First-principles data

the gas-phase ion-pair formation e⁻ + RuCp → Ru⁺ + Cp⁻ + e⁻ by r²SCAN-D4//ωB97X-D3(BJ) (remark: not checked against measurements; an atom's spin-orbit lowering may be too small) → thermodynamic threshold (T = 0 K) 8.94 eV
w-AlN, Cl atom occupying a N lattice site, neutral charge state, relaxed off-site Cl, orientation-averaged by r²SCAN + T-matrix and Boltzmann transport (remark: this method missed its lab check; the change in the bonds probably reaches beyond the atoms calculated) → number density of defects degrading the 300 K lattice thermal conductivity by 10% 1.6e+18 cm⁻³, number density of defects degrading the 300 K lattice thermal conductivity by 50% 2.8e+19 cm⁻³
CH3F adsorbed on Ru(0001) by r²SCAN+rVV10//rev-vdW-DF2 (remark: the same calculation in rev-vdW-DF2 missed its lab check) → ΔE_ads (negative for stable adsorption) -0.42 eV, formation energy w.r.t. CH4(g) + HF(g) + H2(g) 0.78 eV
OH-covered SiO2 (0001) surface (α-quartz model) with 9.7 silanediol-type hydroxyls per nm², counted as OH, etch step (*O)SiF3 + HF(g) + H2O(g) → *OH + H2O(g) + SiF4(g) (HF breaking the last Si-O back bond, with H2O as the proton's relay; once the site has reacted with 1 HF), in-plane supercell area: 1.44 nm2 by rev-vdW-DF2//r²SCAN+rVV10 (remark: not checked against measurements) → pre-reaction coadsorption energy of both molecules, negative when bound -1.09 eV, ΔE_rxn (separated reactants → separated products) -0.38 eV, reaction energy with products still adsorbed, relative to the separated reactants -0.70 eV, total desorption energy of both gaseous products 0.32 eV
4H-SiC, interstitial Mo atom, polytype 4H, charge state 0, defect conc. 1E20/cm³, directional avg. by r²SCAN + T-matrix and Boltzmann transport (remark: this method missed its lab check) → κL (300 K, boundary MFP 20 nm) 20.3 W/mK, κL (300 K, boundary MFP 100 nm) 37.4 W/mK, κL (300 K, boundary MFP 1000 nm) 64.0 W/mK
wurtzite GaN with Sc on 50% of the cation sites, (0001) film at 0% biaxial strain, one quasi-random Ga24Sc24N48 cell, uniform polarization reversal through the layered hexagonal structure by DFT (LDA) (remark: the same calculation in r2SCAN+rVV10 missed its lab check; real films switch at far lower fields) → theoretical intrinsic coercivity from the steepest slope of the polarization-reversal path, forward 14.0 MV/cm, intrinsic coercive field from max. dE/dP along the path, backward switching 13.9 MV/cm
Σ3 [1-10] tilt ATGB in fcc Cu with (11-1) and (-1-15) terminating planes by DFT-PBEsol (remark: the same calculation in r2SCAN missed its lab check; a lower structure may exist) → grain boundary formation energy 0.740 J m⁻²
adsorbate-free W(110), O atom (bonded to C; one of 3 alike) of intact adsorbed Mo(CO)6, surface coverage 0.88 nm⁻² by r²SCAN ΔSCF on r²SCAN+rVV10 geometries (remark: not checked against measurements; at best metastable, as a reacted form is lower; a charge-transfer final state, so the main line may lie higher) → shift in oxygen 1s binding energy, referred to the vacuum level by adding the adsorbate-free surface's work function, from that of oxygen bonded to carbon in molybdenum hexacarbonyl vapor -2.05 eV, final-state (screening) part of the O 1s shift (relative to O bonded to C in gaseous hexacarbonylmolybdenum, after adding the adsorbate-free surface's work function) -2.36 eV
amorphous mixed oxide of indium, gallium and zinc in the atomic proportions 1:3:2, 36 Ga atoms, non-defective cell, melt-quench realization 3 by HSE06 on r²SCAN geometries (remark: such values missed their lab check; a learned potential made the glass) → all-site mean magnitude of C_Q (eQV_zz/h) for ⁷¹Ga 18.7 MHz, mean absolute ⁷¹Ga quadrupolar coupling constant C_Q over the 22 sites coordinated by 4 O atoms 19.5 MHz, mean absolute ⁷¹Ga quadrupolar coupling constant C_Q over the 14 sites coordinated by 5 O atoms 17.3 MHz
interstitial La in amorphous Al2O3, q = +3 e, Fermi level in mid-gap, arithmetic mean over the global-minimum sites of the cells by HSE06 on r²SCAN geometries (remark: not checked against measurements; a learned potential made the glass; the glass settled further in some cells) → solution energy (atomic La reference) -7.66 eV
C14 SrMg2, r2SCAN-optimized geometry by HSE06 + Boltzmann transport with a constant mean free path (remark: the same calculation in r2SCAN missed its lab check) → 295 K ordinary Hall coeff. (low field, B along a, − for electrons, + for holes) 11.1 ×10⁻¹⁰ m³/C, low-field ordinary Hall coefficient RH at 295 K for B ∥ c 2.54 ×10⁻¹⁰ m³/C, direction-averaged initial slope dρ_H/dB of the ordinary Hall resistivity at 295 K (negative if electron-like) 8.28 ×10⁻¹⁰ m³/C
tetragonal Ca1 Ni2 P2 (space group I4/mmm), single-crystalline, (100) top surface, I ∥ [010], specularity parameter p = 0 at all surfaces by r²SCAN + a Boltzmann size-effect model (remark: not checked against measurements; its bulk resistivity comes from a calculation that missed its lab check) → ρ_film (5 nm, 295 K) 29.7 μΩ cm, ρ_film (10 nm, 295 K) 23.8 μΩ cm, ρ_film (20 nm, 295 K) 20.7 μΩ cm
gaseous In(O)H, name: hydridooxoindium by B2GP-PLYP-D3(BJ)//ωB97X-D3(BJ) (remark: not checked against measurements) → vertical IP 9.44 eV, adiabatic IP 9.20 eV, adiabatic electron affinity Eea 0.69 eV, anion VDE 2.14 eV
monoclinic HfO2 (space group P21/c), Be on Hf's site, net spin 1 μB at charge -1 and 0 μB at charge -2 by DD-r²SCAN (remark: it has rearranged away from the named sites; one charge is never the lowest (negative U); the host also self-traps holes; such values missed their lab check) → vertical valence-band-to-defect transition energy, initial charge -1 2.93 eV
gas-phase reaction GeH3Cl⁻ → GeH2Cl⁻ + H by ωB97M-V//ωB97X-D3(BJ) (remark: not checked against measurements) → dissociation energy at 0 K 1.31 eV
gas-phase ion-pair dissociation e⁻ + SbO2Cl → SbOCl⁺ + O⁻ + e⁻ by ωB97M-V//ωB97X-D3(BJ) (remark: not checked against measurements; unsure, as CCSD(T) disagrees) → thermodynamic threshold (T = 0 K) 10.46 eV
amorphous InGaZnO4, Zn atom (bonded to 4 O; to 5 O without the defect; 2.31 Å from the defect) at an O vacancy (charge 0; the missing O was bonded to 1 In, 1 Ga and 2 Zn; nearest metals Ga at 1.7 Å, Zn at 1.8 Å, Zn at 2.3 Å, In at 2.4 Å and Zn at 3.2 Å) by DFT-r2SCAN (remark: such values missed their lab check; a learned potential made the glass) → nuclear quadrupole coupling constant C_Q of ⁶⁷Zn -34.0 MHz, EFG tensor asymmetry 0.71
the gas-phase dissociative ionization e⁻ + HfF2(NMe2)2 → HfF(NMe2)2⁺ + F + 2 e⁻ by r²SCAN-D4//ωB97X-D3(BJ) (remark: not checked against measurements) → thermodynamic threshold (T = 0 K) 12.92 eV
O impurity at the coincidence interface of (111)-oriented Cu and (0001)-oriented Ru, 1 solute per 0.72 nm², 13:12 surface unit cell match, twist angle 16.1°, Ru strain -2.7% and -2.7% by RPBE (remark: the same calculation in r2SCAN missed its lab check; an idealized interface, with no sites tried inside the Ru; the conductor would break within itself first) → solute-induced change in the work of separation per solute atom in the Rice-Wang model, solute on the Cu side after fracture (negative = embrittling) -0.96 eV
V_O+2H complex in a-InGaZnO (In:Ga:Zn = 5:1:6), site average by DD-PBE0 (remark: a learned potential made the glass; not checked against measurements) → lowest Em for one H jump from metal to metal, charge 0 0.70 eV
reaction of H3PO4 with Si(NH2)3–NHCH3 (model compound for SiCN) that cleaves the Si–N linkage in aqueous solution, microsolvated by 3 extra waters, 1 mol/L etchant, associative route by LC-ωPBE-D3(BJ)/SMD//B3LYP-D4 (remark: this method missed its lab check; the change with temperature is unreliable; probably overstates the barrier, as another protonated group would leave first; ωB97M-V's Si-N barriers are far below those from measured etch rates) → common logarithm of the transition-state theory (TST) rate per bond per second in 1 molar etchant at 80 °C 6.0, common logarithm of the transition-state theory (TST) rate per bond per second in 1 molar etchant at 160 °C 7.4
Si-I, monovacancy, μ_tot(q = -1) = 1 μB, μ_tot(q = -2) = 0 μB by DD-r²SCAN (remark: the spin is unsure; a lower electronic state was found; such values missed their lab check) → vertical photoionisation energy for electron release from charge state -2 0.41 eV, vertical PL energy, valence band hole captured by the defect at q = -2 0.74 eV
adlayer of Cp on Ni-terminated δ-Ni2Si(100) (axes b < a < c), periodic surface cell of 1.57 square nanometres by rev-vdW-DF2 → work function at a coverage of 4.5 per nm² 4.52 eV, mean atoms-in-molecules (Bader) net charge per adsorbate at 4.5 per square nanometre -0.33 e
single W-for-Al substitution 2.2 Å under the mixed Al–Ir termination of IrAl(110) by BEEF-vdW on rescaled rev-vdW-DF2 geometries (remark: the same calculation in rev-vdW-DF2 missed its lab check on pure metals) → substitutional energy of W at the Al site (μ_W and μ_Al from the pure solids) 2.36 eV, impurity segregation energy, E(this site) − E(same site type 4.4 Å deep) -0.93 eV